First-principles data

* ZrRuGa (space group P$\bar{6}$2m, no. 189): r2SCAN meta-GGA G 99.3 GPa, E-modulus 252 GPa, Poisson's ratio ν 0.27, theoretical density 8.81 g/cm³, bulk modulus B 180 GPa, universal anisotropy factor A$_{U}$ 0.22
* Sc$_{2}$PdPt$_{3}$Si$_{4}$ (space group P$\bar{4}$m2, no. 115): r2SCAN meta-GGA mean net atomic charge of Sc from Bader analysis 1.67 e, mean net atomic charge of Pd from Bader analysis -0.75 e, mean net atomic charge of Pt from Bader analysis -2.25 e, mean net atomic charge of Si from Bader analysis 1.04 e
* Cs2PaI2Cl4 (space group I4/mmm): r2SCAN+rVV10 E$_{VBM}$ − E$_{VBM}$(opposite spin) 2.13 eV, opposite-spin CBM relative to the overall CBM 0.47 eV
* TiVO$_{4}$ (space group P1, no. 1): r2SCAN+U E above hull 28 meV/atom, theoretical density 4.00 g/cm³
* Pt$_{7}$InAs$_{2}$ (space group I4/mmm, no. 139): r2SCAN meta-GGA total DOS at the Fermi energy calculated with SOC 0.29 per eV per atom
* C$_{17}$H$_{11}$NdO$_{11}$ (space group P$\bar{1}$, no. 2): r2SCAN+rVV10 24 component of the elastic stiffness tensor in Voigt notation -4.8 GPa, 25 component of the elastic stiffness tensor in Voigt notation -5.2 GPa, 26 component of the elastic stiffness tensor in Voigt notation 5.5 GPa, 34 component of the elastic stiffness tensor in Voigt notation -14.6 GPa, 35 component of the elastic stiffness tensor in Voigt notation 1.9 GPa, 36 component of the elastic stiffness tensor in Voigt notation -1.3 GPa
* CsPCl$_{6}$ (space group R$\bar{3}$m, no. 166): r2SCAN+rVV10 shifted to the HSE06 gap long-wavelength refractive index 1.77, optical permittivity ε$_{opt}$ 3.14, refractive index at 589 nm 1.81, birefringence Δn at long wavelengths 0.013, double refraction for 589 nm light 0.019, ν$_{d}$ 29
* Mn$_{6}$O$_{7}$F$_{5}$ (space group P1, no. 1): HSE06 hybrid DFT theoretical VBM–CBM gap 2.98 eV
* Ag2SnSb (space group C2/m): r2SCAN meta-GGA Re(ε) at 633 nm -13, imaginary relative permittivity (2nk) at 633 nm 24
* TmCoSi$_{2}$ (space group Cmcm, no. 63): r2SCAN meta-GGA bulk modulus B$_{0}$ 138 GPa
* Ga$_{3}$Al$_{2}$P$_{3}$S$_{3}$ (space group Pmm2, no. 25): HSE06 hybrid DFT theoretical VBM–CBM gap 2.67 eV
* Tl$_{3}$Y$_{3}$NpSe$_{8}$ (space group R$\bar{3}$m, no. 166): r2SCAN+rVV10 splitting between the top valence band and the next same-spin band 0.49 eV
* Ca$_{2}$Pd$_{5}$InGe$_{2}$ (space group P4/mbm, no. 127): r2SCAN meta-GGA number of electrons in occupied 4s states per Ge atom 1.5, normalized first moment of the occupied Ge 4s projected density of states about E$_{F}$ -9.34 eV, number of electrons in occupied 4p states per Ge atom 3.1, normalized first moment of the occupied Ge 4p projected density of states about E$_{F}$ -3.71 eV
* Cs3Au3As2 (space group R-3m): r2SCAN+rVV10 shifted to the HSE06 gap theoretical energy difference ΔE (absorption onset minus band gap) 0.14 eV, optical absorption edge at 10 μm⁻¹ (direct transitions only) 2.52 eV, direct optical absorption coefficient α at λ = 589 nm 1.8 per μm, ideal solar cell efficiency η (thickness L = 0.5 μm, direct absorption) 19.8 %
* Rb3Ag2PdF9 (space group P-3m1): r2SCAN meta-GGA mean net atomic charge of Rb from Bader analysis 0.91 e, mean net atomic charge of Ag from Bader analysis 1.06 e, mean net atomic charge of Pd from Bader analysis 1.52 e, mean net atomic charge of F from Bader analysis -0.71 e
* NbNiRhPt (space group I$\bar{4}$m2, no. 119): r2SCAN meta-GGA E$_{f}$ -0.54 eV/atom